With r2SCAN, we obtain for Ti₄Ru₃Al (Pmmm, No. 47) a cell volume per atom of 14.7 Å^3/atom.
With SevenNet-0 (machine-learned potential), we obtain for NaAgTe (P6₃/mmc, No. 194) a modulus of rigidity (Hill average) of 8.18 GPa, a Young's modulus E in the Hill approximation of 22.42 GPa, an elastic stiffness constant C11 of 73.10 GPa, an elastic stiffness constant C12 of 55.30 GPa, an elastic stiffness constant C13 of 14.73 GPa and an elastic stiffness constant C33 of 21.34 GPa.
Calculations on AgIn₂AsS₂ (I4̄m2, No. 119) (at 1 GPa) with MACE-MPA-0 (machine-learned potential) (remark: without LO-TO splitting) yield a top zone-centre optical mode of 278 cm-1.
With PBEsol, we obtain for ZrOsGa (P6̄2m, No. 189) a heat of formation of -0.55 eV per atom.